At the DFT-r2SCAN level, Hf₂CuP₃ (P-4m2) shows a theoretical band gap of 0.00 eV.